DFT results

[r²SCAN] In₆PAs₅ [Pm], under +4.5% shear between [001] and [100]: mean distance to the nearest neighbour = 2.614 Å, shortest distance from As to its first shell of neighbours = 2.630 Å, longest distance from As to its first shell of neighbours = 2.670 Å
[PBE+D3(BJ)] W₃MoS₄Se₄ [Cm], under +4.5% shear between [001] and [010]: mean distance to the nearest neighbour = 2.435 Å, shortest distance from Se to its first shell of neighbours = 2.509 Å, longest distance from Se to its first shell of neighbours = 2.549 Å
[PBE+D3(BJ)] WMoS₄ [P6̄m2], in the WVS₄ lattice: mean distance to the nearest neighbour = 2.399 Å, mean distance from the Mo site to its 6 nearest neighbours = 2.395 Å
[PBE+D3(BJ)] V2S3Se [P-6m2], +3% biaxial strain in the (0001) plane, other dimensions held: mean distance to the nearest neighbour = 2.407 Å, shortest distance from S to its first shell of neighbours = 2.382 Å, longest distance from S to its first shell of neighbours = 2.385 Å
[rev-vdW-DF2] Ge₂ZnO₃ [P4mm], in the Sn₂ZnO₃ lattice: mean distance to the nearest neighbour = 2.078 Å, mean distance from the Ge site to its 4 nearest neighbours = 2.155 Å
[GGA-PBE] Ba₂ZrTiO₆ [Pmm2], under biaxial strain of +1% in the (010) plane, other dimensions fixed: mean distance to the nearest neighbour = 2.159 Å, shortest distance from Ti to its first shell of neighbours = 1.809 Å, longest distance from Ti to its first shell of neighbours = 2.099 Å
[r2SCAN+D3(BJ)] Mo₃VS₈ [Imm2], under +3% shear between [100] and [001]: mean distance to the nearest neighbour = 2.366 Å, shortest distance from V to its first shell of neighbours = 2.326 Å, longest distance from V to its first shell of neighbours = 2.359 Å
[GGA-PBEsol] CdMnS₂ [Cm], in the CdZnS₂ lattice: mean distance to the nearest neighbour = 2.380 Å, mean distance from the Mn site to its 4 nearest neighbours = 2.354 Å
[GGA-PBE] VAlB₄ [Pmmm], in the TaAlB₄ lattice: mean distance to the nearest neighbour = 1.972 Å, mean distance from the V site to its 12 nearest neighbours = 2.414 Å
[GGA-PBEsol] AuAgAl [R3m], under +3.6% shear between [0001] and [112̄0]: mean distance to the nearest neighbour = 2.631 Å, shortest distance from Al to its first shell of neighbours = 2.615 Å, longest distance from Al to its first shell of neighbours = 2.967 Å
[GGA-PBE] HfWO₄ [Pc], under biaxial strain of +1.6% in the (010) plane, other dimensions fixed: mean distance to the nearest neighbour = 2.075 Å, shortest distance from Hf to its first shell of neighbours = 2.074 Å, longest distance from Hf to its first shell of neighbours = 2.214 Å
[GGA-PBE] VNiF [R3m], under biaxial strain of -2.25% in the (0001) plane, other dimensions fixed: mean distance to the nearest neighbour = 2.179 Å, shortest distance from Ni to its first shell of neighbours = 2.390 Å, longest distance from Ni to its first shell of neighbours = 2.561 Å
[GGA-PBEsol] vanadium monohydride [Fm3̄m], in the NiH lattice: mean distance to the nearest neighbour = 1.835 Å, mean distance from the V site to its 6 nearest neighbours = 1.835 Å
[GGA-PBE] Ta4HfNbC2N4 [P3m1], on the lattice of Ta4NbVC2N4: mean distance to the nearest neighbour = 2.202 Å, mean distance from the Hf site to its 6 nearest neighbours = 2.275 Å
[r²SCAN] Ba₂TaRuO₆ [P4/mmm], uniaxial [100] strain of -3%, laterally clamped: mean distance to the nearest neighbour = 2.130 Å, shortest distance from Ta to its first shell of neighbours = 1.962 Å, longest distance from Ta to its first shell of neighbours = 2.035 Å
[r²SCAN] Cu₂TlSe₂ [I4/mmm], uniaxial [100] strain of +3%, laterally clamped: mean distance to the nearest neighbour = 2.653 Å, shortest distance from Se to its first shell of neighbours = 2.450 Å, longest distance from Se to its first shell of neighbours = 2.470 Å
[r²SCAN] Rb2AgSbBr6 [Fm-3m], on the lattice of K2AgSbBr6: mean distance to the nearest neighbour = 3.011 Å, mean distance from the Rb site to its 12 nearest neighbours = 3.935 Å
[GGA-PBEsol] RuCoNiGe₆ [P3m1], in the RuCoNiSi₆ lattice: mean distance to the nearest neighbour = 2.316 Å, mean distance from the Ge site to its first shell of neighbours = 2.537 Å
[GGA-PBE] HfZr2TiO8 [Pm], +2.4% shear strain between [010] and [100]: mean distance to the nearest neighbour = 2.052 Å, shortest distance from Ti to its first shell of neighbours = 1.932 Å, longest distance from Ti to its first shell of neighbours = 2.520 Å
[r²SCAN] NbW₂PdSi₅ [Cm], in the NbW₂GeSi₅ lattice: mean distance to the nearest neighbour = 2.583 Å, mean distance from the Pd site to its 10 nearest neighbours = 2.742 Å
[PBE+D3(BJ)] SnNb₂S₆ [P3̄m1], in the SnPt₂S₆ lattice: mean distance to the nearest neighbour = 2.520 Å, mean distance from the Nb site to its 6 nearest neighbours = 2.508 Å
[GGA-PBEsol] MnB2 [P6/mmm], on the lattice of TiB2: mean distance to the nearest neighbour = 1.949 Å, mean distance from the Mn site to its 12 nearest neighbours = 2.361 Å
[rVV10] SnGeSe₂ [Pmn2₁], in the SnGeS₂ lattice: mean distance to the nearest neighbour = 2.688 Å, mean distance from the Se site to its 3 nearest neighbours = 2.696 Å
[GGA-PBEsol] Sn₃S₂Se₄, isolated sheet, under an in-plane biaxial strain of +1.6%: mean distance to the nearest neighbour = 2.651 Å, height between the outermost atoms = 3.196 Å, shortest distance from Se to its first shell of neighbours = 2.697 Å, longest distance from Se to its first shell of neighbours = 2.732 Å
[GGA-PBEsol] Li₂VNbO₆ [Amm2], in the Li₂TaNbO₆ lattice: mean distance to the nearest neighbour = 1.838 Å, mean distance from the V site to its 5 nearest neighbours = 1.838 Å
[GGA-PBE] Co3NiSi8 [R-3m], +3% biaxial strain in the (0001) plane, other dimensions held: mean distance to the nearest neighbour = 2.336 Å, shortest distance from Si to its first shell of neighbours = 2.302 Å, longest distance from Si to its first shell of neighbours = 2.777 Å
[rev-vdW-DF2] hexagonal Ge2Sb2Te5 [P-3m1], +2% uniaxial strain along [11-20], other dimensions held: mean distance to the nearest neighbour = 3.001 Å, shortest distance from Te to its first shell of neighbours = 2.987 Å, longest distance from Te to its first shell of neighbours = 3.211 Å
[GGA-PBEsol] TiVO4 [Pmn21], on the lattice of TiMnO4: mean distance to the nearest neighbour = 1.847 Å, mean distance from the V site to its 6 nearest neighbours = 1.928 Å
[GGA-PBEsol] CuTiN2 [P63/mmc], on the lattice of CuMoN2: mean distance to the nearest neighbour = 2.090 Å, mean distance from the Ti site to its 6 nearest neighbours = 2.051 Å
[GGA-PBE] ScInSe₂Te, isolated sheet, in the ScAsSe₂Te lattice: mean distance to the nearest neighbour = 2.751 Å, height between the outermost atoms = 6.642 Å, mean distance from the In site to its 6 nearest neighbours = 2.890 Å
[GGA-PBEsol] Rb2PtH6 [Fm-3m], on the lattice of Cs2PtH6: mean distance to the nearest neighbour = 1.989 Å, mean distance from the Rb site to its 12 nearest neighbours = 3.177 Å
[GGA-PBEsol] stannic oxide [Pca2₁], in the ZrO₂ lattice: mean distance to the nearest neighbour = 2.011 Å, mean distance from the Sn site to its 7 nearest neighbours = 2.185 Å